Calculated properties

formula, symmetry, method, result
triclinic Pd3Ag6Au2, P-1, r²SCAN, closest Pd–Ag contact distance 2.82 Å; closest Pd–Au contact distance 2.82 Å; dNN(Ag–Ag) 2.84 Å
rhombohedral Sc4PdAg2Al, R-3m, r²SCAN, principal EFG component Vzz at the Pd site 1.28 ×10²¹ V/m²; asymmetry parameter of the electric field gradient at Pd 0.00; Pd quadrupolar coupling magnitude 20.4 MHz; highest-frequency Pd NQR line 6.13 MHz; principal EFG component Vzz at the Ag site 0.92 ×10²¹ V/m²; asymmetry parameter of the electric field gradient at Ag 0.00